Calculated properties

Calculations on triclinic BeCdGeS3O [No. 1] (+2% biaxial strain in the (010) plane) with DFT-r2SCAN yield a longest Be–neighbour distance in the first coordination sphere of 1.581 Å and an ε_⊥ (normal to the (010) plane) of -1.557 %.
With DFT-HSE06, we obtain for triclinic MgBeSn2P2As2 [No. 1] (+3% biaxial strain in the (001) plane) a longest Be–neighbour distance in the first coordination sphere of 2.351 Å and an ε_⊥ (normal to the (001) plane) of -2.834 %.
With DFT-r2SCAN, we obtain for orthorhombic BeZnTe2 [No. 31] (+2.4% uniaxial strain along [001]) a longest Be–neighbour distance in the first coordination sphere of 2.501 Å and a mean transverse strain ε_trans of -0.727 %.
Calculations on orthorhombic Be4SO3 [No. 38] with DFT-r2SCAN yield a longest Be–neighbour distance in the first coordination sphere of 1.794 Å.
Calculations on orthorhombic BaCaBeSb2 [No. 36] (at 1.5 GPa) with DFT-r2SCAN yield a longest Be–neighbour distance in the first coordination sphere of 2.676 Å and a volumetric change of -3.420 %.